Simulation summary

Q: What does AM05 give for a (100)-oriented surface of tetragonal ScRhCuSi₂ [I4̄m2, tetragonal] (5.7 Å film) (remark: doubtful: it includes the strain energy of another functional's geometry)?
A: The specific surface energy is 2.07 J/m2.

Q: What does LDA give for a neutral S vacancy (site 1 of 3) in CdZn5S3Se3 [R3] (24-atom cell, from the pure elements)?
A: The defect formation enthalpy ΔHf is 4.06 eV.

Task: estimate the SCAN+rVV10 result for Cd5Sn3S8 [Pmm2].
Answer: calculated band gap 0.00 eV

Q: What does r2SCAN give for orthorhombic ScFe₂CP [Cmcm, orthorhombic]?
A: The a-axis lattice constant is 3.486 Å, the lattice parameter b is 10.19 Å and the unit-cell edge length c is 6.472 Å.

Task: estimate the SevenNet-l3i5 (machine-learned potential) result for monoclinic Au₆Ag₅Sn [C2/m, monoclinic].
Answer: incompressibility 109 GPa

Task: estimate the LDA result for P_Se (site 3 of 4) in a sheet of VPtSe₄ (12.5% P).
Answer: vacuum work function 5.05 eV

Q: What does HSE06 give for a (100)-oriented surface of monoclinic Ca₂Rh₂Zn [C2/c, monoclinic] (14.1 Å film) (remark: doubtful: it includes the strain energy of another functional's geometry)?
A: The specific surface energy is 1.01 J/m2.

Q: What does PBEsol give for orthorhombic Ca₆Zn₅Sn [Immm, orthorhombic]?
A: The cell volume per atom is 24.2 Å³ per atom.

Q: What does PBEsol+DMFT give for the (110) surface of half-Heusler TiIrAs [F-43m] (4.2 Å film)?
A: The calculated band gap is 0.00 eV.

Task: estimate the r2SCAN result for a (112̄0)-oriented surface of rhombohedral KClF₂ [R3̄m, rhombohedral] (10.8 Å film).
Answer: calculated band gap 3.62 eV

Task: estimate the r2SCAN result for the (10-10) surface of ScAuIn [P63/mmc] (12.4 Å film).
Answer: specific surface energy 1.32 J/m2

Task: estimate the BEEF-vdW result for Ge_As in monoclinic HfZrAs₂S₂ [C2, monoclinic] (1 in 10).
Answer: mean density of states in a window of roughly ±0.4 eV centred on EF 0.212 states/eV per atom